the reaction CH3NH2* → CH2NH2* + H* on Ru(0001); optB88-vdW//rev-vdW-DF2 (remark: not checked against measurements); reaction energy relative to isolated adsorbed species, without coadsorbate interactions -0.06 eV
Si–O bond cleavage by aqueous HF₂⁻ in the low-k organosilicate cluster model Si(OSiH₃)₂(CH₃)-OSiH₃, microsolvated by 3 extra waters, 1 mol/L etchant, associative route; LC-ωPBE-D3(BJ)/SMD//B3LYP-D4 (remark: this method missed its lab check); effective activation Gibbs energy at 25 °C (maximum rise above the lowest preceding minimum, reactants included) 71.8 kJ mol⁻¹; log10(k_Eyring/s⁻¹) per bond at 25 °C with 1 mol/L etchant 0.2
nitrogen at the Σ9 (221)[11̄0] symmetric tilt grain boundary in fcc rhodium, area per solute atom of 0.87 nm²; PBEsol (remark: the same calculation in r2SCAN missed its lab check); segregation energy at the most stable site, relative to an interstitial site in bulk Rh (negative = favorable segregation) -1.09 eV
otherwise Cl-covered Ge(001)-2×1, reaction GeH4(g) → GeH3* + H* (dissociative adsorption) at the two atoms of one dimer (bare Ge and bare Ge), 2.56 nm² cell; r2SCAN+rVV10 (remark: this method missed its lab check on barriers; other bonds change too; the product isn't quite the equation's); Ea,rev 0.56 eV
W (Im3̄m), V_{W}-Ag_{W} pair, lowest-energy state along the hop path; PBEsol (remark: this method missed its lab check); V_rel -5.2 Å3
organosilicate glass (SiCOH) with CH2 as a quarter of its bridges (modelled as Si32C16O48H32), one CO2 molecule, at one cell's lowest site, centred 2.7 Å from the nearest atom of the undisturbed glass, closest contact O to H 2.53 Å; r2SCAN on r2SCAN+rVV10 geometries (remark: not checked against measurements; the glass is a bond-switching model); solution energy (relative to the free gas, negative if bound) -0.16 eV
the gas-phase dissociative electron attachment e⁻ + B2(OH)4 → B(OH)2⁻ + B(OH)2, parent molecule: tetrahydroxydiboron; B2GP-PLYP-D3(BJ)//ωB97X-D3(BJ) (remark: not checked against measurements); 0 K thermochemical threshold energy 3.90 eV
gaseous SnHMe, name: hydrido(methyl)tin; CCSD(T)//ωB97X-D3(BJ) (remark: not checked against measurements); VIE 8.48 eV; adiabatic ionization potential with rearrangement of the cation 7.22 eV; electron affinity at the fixed neutral geometry 0.88 eV; adiabatic electron affinity 0.95 eV; vertical detachment energy of the anion 0.95 eV